First-principles data

compound	case	method	remark	result
amorphous In-Zn oxide (In:Zn = 2:1)	Zn atom (bonded to 5 O at 1.92 to 2.34 Å), defect-free, quenched sample 4	HSE06 on r2SCAN geometries	such values missed their lab check; a learned potential made the glass	quadrupole coupling C_Q of ⁶⁷Zn -19.4 MHz
In-Ga-Zn oxide (amorphous, 1:1:2 metal atomic ratio)	Zn atom (bonded to 4 O; 3.73 Å from the defect) at an O vacancy (charge +2; the missing O was bonded to 1 In and 2 Ga; nearest metals Ga at 1.8 Å, In at 2.4 Å, Ga at 2.7 Å, Ga at 3.2 Å and In at 3.6 Å)	r²SCAN	such values missed their lab check; a learned potential made the glass	quadrupole coupling C_Q of ⁶⁷Zn 30.4 MHz; field-gradient asymmetry η 0.08
In-Ga-Zn oxide (amorphous, 1:3:6 metal atomic ratio)	Zn atom (bonded to 4 O; 3.34 Å from the defect) at an O vacancy (charge +2; the missing O was bonded to 1 Ga and 2 Zn; nearest metals Zn at 2.3 Å, Zn at 2.4 Å, Zn at 2.9 Å, Ga at 3.0 Å and Ga at 3.1 Å)	LAK on r2SCAN geometries	such values missed their lab check; a learned potential made the glass; includes a lasting rearrangement of the glass; the sign means little, as η is near 1	quadrupole coupling C_Q of ⁶⁷Zn 10.3 MHz
In-Ga-Zn oxide (amorphous, 1:1:4 metal atomic ratio)	Zn atom (bonded to 3 O and 1 H; to 4 O without the defect; 1.66 Å from the defect) at an O vacancy holding one H (charge +1; as H on metal; the missing O was bonded to 1 In and 2 Zn; nearest metals Zn at 1.7 Å, Zn at 1.7 Å, Zn at 2.8 Å, In at 3.0 Å and In at 3.3 Å)	r²SCAN	such values missed their lab check; a learned potential made the glass; includes a lasting rearrangement of the glass; the sign means little, as η is near 1	quadrupole coupling C_Q of ⁶⁷Zn -11.7 MHz; field-gradient asymmetry η 0.92
InGaZnO4 quenched into the amorphous state at 3 K ps⁻¹	Zn atom (bonded to 4 O; to 5 O without the defect; 3.30 Å from the defect) at interstitial H (charge +1; as a hydroxyl; nearest metals Ga at 2.3 Å, Ga at 2.6 Å, In at 2.8 Å, Zn at 2.9 Å and In at 3.0 Å)	r²SCAN	such values missed their lab check; a learned potential made the glass; includes a lasting rearrangement of the glass	quadrupole coupling C_Q of ⁶⁷Zn 24.0 MHz; field-gradient asymmetry η 0.07
amorphous ternary oxide containing gallium and zinc in a mole ratio of 1 to 2	Zn atom (bonded to 5 O; 3.64 Å from the defect) at an O vacancy holding one H (charge -1; as H on metal; the missing O was bonded to 1 Ga and 3 Zn; nearest metals Zn at 1.7 Å, Ga at 1.9 Å, Zn at 1.9 Å, Zn at 2.0 Å and Zn at 3.5 Å)	r²SCAN	such values missed their lab check; a learned potential made the glass; it may ionize in a larger cell; metals trap two of the electrons, and in HSE06 such forms are almost never as stable as charge +1	quadrupole coupling C_Q of ⁶⁷Zn 16.5 MHz; field-gradient asymmetry η 0.61
amorphous In-Ga-Zn oxide (In:Ga:Zn = 1:4:1)	Zn atom (bonded to 4 O; 3.22 Å from the defect) at an O vacancy holding two H (charge +2; as one H on metal and a hydroxyl; the missing O was bonded to 2 Ga and 1 Zn; nearest metals Ga at 1.9 Å, Ga at 2.2 Å, Zn at 2.6 Å, Ga at 3.0 Å and Ga at 3.6 Å)	r²SCAN	such values missed their lab check; a learned potential made the glass; the sign means little, as η is near 1	quadrupole coupling C_Q of ⁶⁷Zn 18.8 MHz; field-gradient asymmetry η 0.96
amorphous Ga-Zn oxide (Ga:Zn = 2:1)	Zn atom (bonded to 4 O at 1.90 to 2.26 Å), defect-free, quenched sample 4	HSE06 on r2SCAN geometries	such values missed their lab check; a learned potential made the glass	quadrupole coupling C_Q of ⁶⁷Zn 24.3 MHz